Q: What does PBE give for the neutral In self-interstitial (In_i) in monoclinic In5NAs4 in No. 8 (30-atom cell, from the pure elements) (remark: doubtful: a reported test of magnetic order or of stability may not show what is said of it)?
A: The E_f is -0.32 eV.

Task: estimate the PBEsol result for a neutral O vacancy (V_O) (site 3 of 6) in orthorhombic ordered Hf0.75Zr0.25O2 in No. 38 (24-atom cell, from the pure elements).
Answer: E_f 6.19 eV

Task: estimate the PBE+D3 result for neutral As on the In site (As_In) (site 2 of 2) in triclinic In2Ga3AlAs6 in No. 1 (24-atom cell, from the pure elements) (remark: doubtful: it includes the strain energy of another functional's geometry).
Answer: E_f 1.40 eV

Task: estimate the PBE result for a neutral Sc vacancy (V_Sc) (site 2 of 2) in monoclinic Sc4YN5 in No. 12 (50-atom cell, from the pure elements).
Answer: E_f 8.93 eV

Task: estimate the PBE result for neutral Ge on the Pb site (Ge_Pb) in trigonal PbSi2Ge3 in No. 156 (24-atom cell, from the pure elements).
Answer: E_f -0.79 eV

Task: estimate the r2SCAN result for a neutral B vacancy (V_B) (site 4 of 4) in rhombohedral B6N5P in No. 146 (48-atom cell, from the pure elements).
Answer: E_f 5.03 eV

Task: estimate the PBE result for a neutral Si-on-Ge antisite (next to 2 Pb and 2 Si) in PbSi3Ge4 in P-4m2 (32-atom cell, from the pure elements) (remark: doubtful: it includes the strain energy of another functional's geometry).
Answer: E_f 0.09 eV

Task: estimate the MACE-MPA-0 (machine-learned potential) result for a neutral O vacancy (next to 1 Mg and 3 Zn) in MgZnO2 in Ima2 (32-atom cell, from the pure elements).
Answer: E_f 4.81 eV

Q: What does vdW-DF2 give for a neutral Si vacancy (site 2 of 4) in SnSi4Ge5 in Cm (30-atom cell, from the pure elements) (remark: doubtful: it includes the strain energy of another functional's geometry)?
A: The E_f is 1.24 eV.

Q: What does MACE-MPA-0 (machine-learned potential) give for a neutral N vacancy (V_N) (site 2 of 6) in trigonal ordered In0.5Ga0.5N in No. 156 (36-atom cell, from the pure elements)?
A: The E_f is 1.20 eV.

Task: estimate the MACE-MPA-0 (machine-learned potential) result for a neutral N vacancy (V_N) (next to 1 P) in orthorhombic TiPN3 in No. 38 (30-atom cell, from the pure elements).
Answer: E_f 1.83 eV

Q: What does LDA give for a neutral Ge vacancy (V_Ge) (site 1 of 2) in trigonal Ge2SbGaTe5 in No. 156 (36-atom cell, from the pure elements) (remark: doubtful: it includes the strain energy of another functional's geometry)?
A: The E_f is 1.08 eV.

Q: What does AM05 give for the neutral Cu self-interstitial (Cu_i) in tetragonal ThCu2Si2 in No. 139 (25-atom cell, from the pure elements) (remark: doubtful: it includes the strain energy of another functional's geometry)?
A: The E_f is 2.97 eV.

Task: estimate the PET-MAD-S 1.6 (machine-learned potential) result for a neutral Ti vacancy (V_Ti) in AlB2-type titanium diboride in No. 191 (24-atom cell, B-rich).
Answer: E_f 1.52 eV

Q: What does LDA give for a neutral Ag vacancy (V_Ag) (site 2 of 2) in orthorhombic Ag3Cu3Sn2 in No. 25 (under -0.75% of biaxial strain in the (100) plane (on the ordered crystal's own axes), 32-atom cell, from the pure elements)?
A: The E_f is 0.15 eV.

Task: estimate the PBEsol result for neutral Ga on the In site (Ga_In) (next to 2 As and 2 P) in tetragonal In2GaPAs2 in No. 115 (24-atom cell, from the pure elements).
Answer: E_f -0.25 eV

Q: What does r2SCAN give for a neutral O vacancy (V_O) (5-fold site) in monoclinic NaMgBO3 in No. 15 (36-atom cell, from the pure elements)?
A: The E_f is 6.73 eV.

Q: What does SevenNet-l3i5 (machine-learned potential) give for a neutral O vacancy (V_O) (next to 2 Ta) in monoclinic TaNbO5 in No. 6 (under +1% of biaxial strain in the (001) plane (on the ordered crystal's own axes), 28-atom cell, from the pure elements)?
A: The E_f is 4.66 eV.

Q: What does r2SCAN+D3(BJ) give for neutral Ca on the Hf site (Ca_Hf) in tetragonal CaMgHf2P4 in No. 123 (64-atom cell, from the pure elements) (remark: doubtful)?
A: The E_f is 0.83 eV.

Task: estimate the optB88-vdW result for neutral Te on the Ag site (Te_Ag) in rhombohedral silver indium telluride in No. 166 (28-atom cell, from the pure elements) (remark: doubtful: it includes the strain energy of another functional's geometry).
Answer: E_f 0.30 eV

Q: What does PET-OMat-S (machine-learned potential) give for a neutral Al vacancy (V_Al) in zinc blende aluminum phosphide (32-atom cell, P-rich)?
A: The E_f is 4.05 eV.

Task: estimate the MACE-MPA-0 (machine-learned potential) result for a neutral B interstitial (B_i) in tetragonal HfNbC2 in No. 123 (32-atom cell, from the pure elements).
Answer: E_f 2.57 eV

Q: What does PBE give for a neutral Ti vacancy (V_Ti) (next to 6 C) in rhombohedral Ti2CN in No. 166 (32-atom cell, from the pure elements)?
A: The E_f is 7.58 eV.

Q: What does PBE give for a neutral Al-on-Co antisite in Ru2CoNiAl4 in R-3m (32-atom cell, from the pure elements)?
A: The E_f is 1.60 eV.

Q: What does r2SCAN+rVV10 give for a neutral Pb vacancy in PbTe in I4/mmm (under +1% of biaxial strain in the (001) plane, 32-atom cell, Pb-rich) (remark: doubtful: it includes the strain energy of another functional's geometry)?
A: The E_f is 2.43 eV.

Task: estimate the r2SCAN result for a neutral Si vacancy (V_Si) in α-cristobalite silica (24-atom cell, O-rich).
Answer: E_f 7.53 eV

Task: estimate the LDA result for a neutral As vacancy (site 4 of 4) in AlGaAs2 in Cm (36-atom cell, from the pure elements).
Answer: E_f 3.59 eV

Q: What does PBE give for a neutral C vacancy (V_C) in trigonal Hf4Al2CN in No. 164 (32-atom cell, from the pure elements)?
A: The E_f is 3.12 eV.

Q: What does r2SCAN give for neutral S on the Te site (S_Te) (site 2 of 4) in monoclinic Mg2Hg3STe4 in No. 8 (30-atom cell, from the pure elements) (remark: doubtful: it includes the strain energy of another functional's geometry)?
A: The E_f is -0.03 eV.

Task: estimate the PBEsol result for a neutral Si vacancy (V_Si) in tetragonal ordered Si0.5Ge0.25Sn0.25 in No. 115 (under +2% of biaxial strain in the (001) plane, 32-atom cell, from the pure elements).
Answer: E_f 1.97 eV

Q: What does rSCAN give for a neutral Pd vacancy (V_Pd) in full-Heusler LiPd2Ge (32-atom cell, from the pure elements) (remark: doubtful: it includes the strain energy of another functional's geometry)?
A: The E_f is 0.69 eV.

Q: What does PBEsol give for a neutral Ge vacancy (V_Ge) (site 4 of 6) in monoclinic ordered Si0.5Ge0.5 in No. 8 (36-atom cell, Ge-rich) (remark: doubtful: it includes the strain energy of another functional's geometry)?
A: The E_f is 3.23 eV.